DFT results

r²SCAN+rVV10 with HSE06 band edges run on P2/c ZnWO4(110) on P21/c As2Se3(010) finished: valence offset (film less substrate) = -3.85 eV, conduction offset (film less substrate) = -1.47 eV
r²SCAN+rVV10 with HSE06 band edges run on BaSe(100)/HfSiO₄(110) heterointerface finished: valence offset (film less substrate) = 4.36 eV, conduction offset (film less substrate) = -0.26 eV
r²SCAN+rVV10 with HSE06 band edges run on RbErS₂(101̄4)/InGaZnO₄(112̄0) heterointerface (remark: 4f levels left out) finished: valence offset (film less substrate) = 1.08 eV, conduction offset (film less substrate) = 1.25 eV
r²SCAN+rVV10 with HSE06 band edges run on F-43m AlAs(110) on Amm2 BaTiO3(010) finished: valence offset (film less substrate) = 3.39 eV, conduction offset (film less substrate) = 1.86 eV